First-principles data

formula	case	method	remark	result
β-Si3N4(0001) with 6.0 OH and 6.0 NH per nm², carrying the product of O-H* + Ru(dmpd)2 → O-Ru(dmpd)* + Hdmpd	reaction Ru(dmpd)* + H2 → RuH* + Hdmpd, 1.50 nm² cell, gas at 10 Pa	transition-state theory on optB88-vdW//r2SCAN+rVV10	not checked against measurements; a spin crossing wasn't calculated; the precursor's own reaction is doubtful; the saddle may be that of another motion; the slab has a lower form	Arrhenius activation energy E$_{a}$ with the adsorbed state as initial state, T = 250 °C 0.31 eV; log10 k$_{fwd}$ (k$_{fwd}$ in s⁻¹, adsorbed reactant) at 250 °C 10.9; log10(k_−1/s⁻¹) for the reverse step at 250 °C 12.3; log10(forward TOF / s⁻¹) at 250 °C, without the back reaction 1.2
bare Cu(111)	reaction Ru(EtCp)2 → C14H17Ru* + H* (by C-H scission; Ru(EtCp)2 = bis(ethylcyclopentadienyl)ruthenium) at a full inhibitor layer of thiophene (bound by thiophene → C4H3S* + ½ H2; 4.7 per nm²), less one molecule per cell,, 1.48 nm² cell, gas at 10 Pa	transition-state theory on r2SCAN+rVV10	not checked against measurements; with estimated vibrations	Arrhenius activation energy E$_{a}$ with the adsorbed state as initial state, T = 250 °C 1.69 eV; log10(A / s⁻¹) for the reaction from the adsorbed state at 250 °C 13.9; log10 k$_{fwd}$ (k$_{fwd}$ in s⁻¹, adsorbed reactant) at 250 °C -2.4; log10(k_−1/s⁻¹) for the reverse step at 250 °C 4.7; log10 of the reaction probability at 250 °C -12.5
W (110), bare	reaction Y(MeCp)3 → C18H20Y* + H* (by C-H scission; Y(MeCp)3 = tris(methylcyclopentadienyl)yttrium), 1.13 nm² cell, gas at 10 Pa	transition-state theory on r2SCAN+rVV10	this method missed its lab check on sticking probabilities; crowded by its periodic images; the adsorbed molecule has a nearly broken bond	Arrhenius activation energy E$_{a}$ with the adsorbed state as initial state, T = 250 °C 0.04 eV; log10(A / s⁻¹) for the reaction from the adsorbed state at 250 °C 13.4; log10 k$_{fwd}$ (k$_{fwd}$ in s⁻¹, adsorbed reactant) at 250 °C 12.9
hydroxylated monoclinic ZrO2(-111), with 4.5 bridging OH per nm², carrying the product of O-H* + Mo(MeCp)(CO)2(NO) → O-Mo(CO)2(NO)* + MeCpH	reaction Mo(CO)2(NO)* + H2 → MoH(CO)2(NO)* + H* (with that H on an atom that held the fragment), 1.33 nm² cell, gas at 10 Pa	transition-state theory on optB88-vdW//r2SCAN+rVV10	not checked against measurements; the reference surface relaxed to a lower form	Arrhenius activation energy E$_{a}$ with the adsorbed state as initial state, T = 250 °C 0.58 eV; log10 k$_{fwd}$ (k$_{fwd}$ in s⁻¹, adsorbed reactant) at 250 °C 3.8; log10(k_−1/s⁻¹) for the reverse step at 250 °C 1.9; log10(forward TOF / s⁻¹) at 250 °C, without the back reaction -3.1
methyl-terminated amorphous SiO$_{2}$ with residual OH (2.8 Si-CH$_{3}$ and 1.4 OH per nm²), a model of SiOCH	reaction O-H* + Si(NCO)4 → O-Si(NCO)3* + HNCO, 1.45 nm² cell, gas at 10 Pa	transition-state theory on rev-vdW-DF2//r2SCAN+rVV10	this method missed its lab check on sticking probabilities; one patch of a glass that a learned potential made; the slab may have a lower form	Arrhenius activation energy E$_{a}$ with the adsorbed state as initial state, T = 250 °C 1.20 eV; log10 k$_{fwd}$ (k$_{fwd}$ in s⁻¹, adsorbed reactant) at 250 °C 1.2; log10(k_−1/s⁻¹) for the reverse step at 250 °C -4.0; log10 of the reaction probability at 250 °C -12.6
Cu$_{2}$O(100) with 5.6 bridging OH per 100 Å² (model for the native oxide on copper)	reaction O-H* + HfCl4 → O-HfCl3* + HCl at a full inhibitor layer of acetylacetone (enol) (bound by Hacac + OH* → C5H7O2* + H2O; 2.8 per nm²), less one molecule per cell,, 1.43 nm² cell, gas at 10 Pa	transition-state theory on r2SCAN+rVV10	not checked against measurements; the inhibitors move aside, over an unknown barrier; with estimated vibrations	Arrhenius activation energy E$_{a}$ with the adsorbed state as initial state, T = 250 °C 1.11 eV; log10(A / s⁻¹) for the reaction from the adsorbed state at 250 °C 13.1; log10 k$_{fwd}$ (k$_{fwd}$ in s⁻¹, adsorbed reactant) at 250 °C 2.4; log10(k_−1/s⁻¹) for the reverse step at 250 °C 11.6; log10 of the reaction probability at 250 °C 0.0
bare (100) face of TiN	reaction [C3H4F3S]* + MoCl5 → Cl* + [C3H4F3S]MoCl4 at a full inhibitor layer of CF3C2H4SH (bound by CF3C2H4SH → C3H4SF3* + ½ H2; 5.6 per nm²), less one molecule per cell,, 1.78 nm² cell, gas at 10 Pa	transition-state theory on r2SCAN+rVV10	not checked against measurements; from a constrained structure, not a true saddle; its electronic state is in doubt; the top may be a constrained point on the way into the layer; with estimated vibrations	Arrhenius activation energy E$_{a}$ with the adsorbed state as initial state, T = 400 °C 1.06 eV; log10(A / s⁻¹) for the reaction from the adsorbed state at 400 °C 11.2; log10 k$_{fwd}$ (k$_{fwd}$ in s⁻¹, adsorbed reactant) at 400 °C 3.2
bare TiSi$_{2}$(001) in the C54 phase	reaction C2H3O2* + H2O → AcOH + OH* at a full inhibitor layer of acetic acid (bound by AcOH → C2H3O2* + H*; 3.2 per nm²), 1.57 nm² cell, gas at 10 Pa	transition-state theory on optB88-vdW//r2SCAN+rVV10	r2SCAN+rVV10 missed its lab check on layers' densities and losses; includes a rearrangement of the surface; the slab has a lower form	Arrhenius activation energy E$_{a}$ with the adsorbed state as initial state, T = 250 °C 0.57 eV; log10 k$_{fwd}$ (k$_{fwd}$ in s⁻¹, adsorbed reactant) at 250 °C 7.0